{"formula": "vapor-phase GeH2 insertion into a bond of GeCl4 producing GeH2ClGeCl3", "xc": "ωB97X-D3(BJ)", "Ge···Cl distance for the cleaved bond in the product [Å]": 3.60, "MBO(Ge···Cl) for the cleaved bond in the product": 0.03, "Ge-Ge distance (new bond in the product) [Å]": 2.40, "Ge-Ge Mayer bond order (new bond in the product)": 0.82, "r(Ge–Cl) for the bond formed in the product [Å]": 2.14, "product Mayer bond order for the newly created Ge–Cl bond": 1.04}